We ran r2SCAN+rVV10 on the reaction SiHCl3(g) → SiCl3* + H* (dissociative adsorption; SiCl3 goes to the Sn atom and H to the Ge atom) at the two atoms of one dimer (bare Ge and bare Sn) on adsorbate-free Ge(001)-(2×1) (2.56 nm² cell) and found that its transition-state interatomic distance of the Si–Sn bond made in the reaction is 2.84 Å, its transition-state interatomic distance of the H–Ge bond made in the reaction is 1.74 Å, its transition-state interatomic distance of the Si–H bond broken in the reaction is 1.71 Å and its lower bound on the magnitude of the imaginary frequency at the transition state is 85 cm⁻¹.